Computed values

r²SCAN run on Ta2GaC MAX phase (P63/mmc), -2.4% biaxial strain in the (0001) plane finished: atomic volume = 13.8 Å^3/atom
PBEsol run on SrMg2Sn2 (I4/mmm) finished: atomic volume = 28.3 Å^3/atom
SevenNet-0 (machine-learned potential) run on orthorhombic HgMn3S3Te (#25) (remark: not the ground state; without LO-TO splitting) finished: highest phonon wavenumber at q = 0 (without LO–TO splitting) = 278 cm-1
PBEsol run on Ni3Co2Cu (P-3m1) (remark: doubtful: the cell is unstable against strain in DFT) finished: c11 = 334.2 GPa, c12 = 201.2 GPa, c13 = 110.9 GPa, c33 = 425.7 GPa, c44 = 25.38 GPa
PBEsol run on tetragonal FSeY (#129) (remark: doubtful) finished: εs = 17.0
PBEsol run on InAu2Bi (Pm), at 4 GPa finished: lowest Γ-point phonon frequency excluding acoustic modes (imaginary reported as negative) = 30.77 cm-1
SCAN+rVV10 run on tetragonal Cl4KO2RbRu (#119) finished: enthalpy of formation = -1.47 eV per atom
r²SCAN run on triclinic ordered AgIn0.5Al0.5Se0.5S1.5 (#1) finished: theoretical density = 4.672 g/cc, mean nearest-neighbour distance = 2.379 Å, cell length a = 5.836 Å, b-axis length = 5.922 Å, length of lattice vector c = 6.848 Å, mean bond length between the Ag site and its 4 nearest neighbours = 2.592 Å
SCAN0 run on rhombohedral ordered Mg0.5Zn0.5S0.75Te0.25 (#160) finished: computed electronic band gap = 2.17 eV
HSEsol run on monoclinic Mg2Rb2SnTe4 (#12) finished: atomic volume = 35.2 Å^3/atom
r2SCAN+SOC run on tetragonal GaTiW2 (#123) finished: atomic volume = 15.5 Å^3/atom
r²SCAN run on tetragonal NbNi2Si2 (#139) finished: lowest Γ-point phonon frequency excluding acoustic modes (imaginary reported as negative) = 158.0 cm-1
SevenNet-l3i5 (machine-learned potential) run on Au2Ga2Te3Se (C2), -3.6% biaxial strain in the (001) plane, other dimensions held (remark: without LO-TO splitting) finished: highest phonon wavenumber at q = 0 (without LO–TO splitting) = 208 cm-1
PBEsol run on rhombohedral NaRhTe2 (#166) (remark: doubtful: the gap is so narrow that the bands may be inverted) finished: electron effective mass m* = 0.18 m0
r²SCAN run on orthorhombic B8CaNb2Zr (#71) finished: enthalpy of formation = -0.76 eV per atom
BEEF-vdW run on monoclinic BrGaS (#12), fixed AlSBr cell finished: lowest Γ-point phonon frequency excluding acoustic modes (imaginary reported as negative) = 27.75 cm-1
LDA run on hexagonal TeZr (#187) finished: density of states within about 0.4 eV of the Fermi energy = 0.255 states/eV per atom
PBEsol+D3 run on orthorhombic ordered Cs0.5Rb0.5PbBr3 (#31) (remark: doubtful: it includes the strain energy of another functional's geometry) finished: enthalpy of formation = -1.70 eV per atom
SevenNet-l3i5+D3(BJ) (machine-learned potential) run on rhombohedral CaS4Sb2 (#166) (remark: without LO-TO splitting) finished: highest phonon wavenumber at q = 0 (without LO–TO splitting) = 293 cm-1
rev-vdW-DF2 run on w-InN, shear strain of +3% between the [1-100] and [0001] directions finished: lowest Γ-point phonon frequency excluding acoustic modes (imaginary reported as negative) = 79.11 cm-1
PBEsol run on FeB2 (P6/mmm) finished: lowest Γ-point phonon frequency excluding acoustic modes (imaginary reported as negative) = 303.0 cm-1
r2SCAN+SOC run on Hg2ZnSSe2 (Imm2) finished: atomic volume = 25.6 Å^3/atom
HSE06 run on tetragonal ordered Sr0.5Ca0.5O (#141) finished: computed lowest direct bandgap = 5.007 eV
r2SCAN+SOC run on rhombohedral CGaTi2 (#160) finished: atomic volume = 13.6 Å^3/atom
DD-r2SCANH run on monoclinic ordered Hg0.25Zn0.75Se0.5Te0.5 (#6) finished: computed lowest direct bandgap = 1.086 eV
AM05 run on tetragonal K2O4SiSr (#121) finished: computed electronic band gap = 3.22 eV
BEEF-vdW run on rhombohedral ordered YTe0.5Se0.5 (#160), uniaxial strain ε = -0.75% along [11-20] finished: atomic volume = 26.8 Å^3/atom
PBEsol run on trigonal ordered Mg1.5Hg0.5MnTe3 (#156) (remark: not the ground state) finished: c44 = 9.43 GPa, maximum local spin moment = 4.401 μ_B, Voigt-Reuss-Hill Poisson ratio ν_VRH = 0.371, longitudinal wave speed cL in a polycrystal = 3.338 km s⁻¹, vt (polycrystal) = 1.513 km s⁻¹, Debye temperature ΘD from the average sound velocity = 159.1 K
PBEsol run on PtCdF6 (R-3) (remark: without LO-TO splitting) finished: highest phonon wavenumber at q = 0 (without LO–TO splitting) = 603 cm-1
MS-B86bl run on trigonal CGe3Pb3Sn (#156) finished: density of states within about 0.2 eV of the Fermi energy = 0.265 states/eV per atom
PBEsol run on tetragonal AsBSi2 (#122) finished: computed electronic band gap = 0.00 eV
BEEF-vdW run on orthorhombic BaCdCu2Hg (#22) finished: density of states within about 0.4 eV of the Fermi energy = 0.521 states/eV per atom